First-principles data

PBE0-D3(BJ)//ωB97X-D3(BJ) run on gaseous PtF⁺, triplet, cation of: platinum monofluoride (remark: the singlet is spin-contaminated, so the true gap may differ much; a ground state's spin is unsure) finished: singlet energy relative to the triplet (without ZPE) = 0.14 eV
a mean-field microkinetic model on rev-vdW-DF2 (worse than guessing on published processes) run on thermal ALD of NiSi on Ni/Si-terminated NiSi(111) from Ni(acac)2, then SiH2I2, doses: 10 Pa for 2 s then 100 Pa for 10 s, with 5 s purges, acac: acetylacetonate (remark: this model missed its lab check; growth from the precursor alone may be false; the model has no sink for the precursor's carbon, so any that stays limits growth; some by-products' volatility is assumed; saturation is unsure, as dense layers rebuild the surface; no growth of NiSi, with solid SiO2 favoured; that may be false, as this functional puts deposition too far uphill; not yet steady) finished: net growth per cycle (GPC) of Ni at 400 °C = 0.0086 atoms/nm², net growth per cycle (GPC) of Si at 400 °C = 0.017 atoms/nm²